Computed values

TM predicts that TaHfWMo (F-43m) (on the lattice of TaNbWMo) has an average DOS within approximately ±0.2 eV of the Fermi level of 1.091 states/eV per atom and an average electron speed at the Fermi level of 5.741 10⁵ m/s.